Crystal  Space group  Functional  E_form [eV/atom]
SnSbSF3  Pm  r²SCAN  -1.75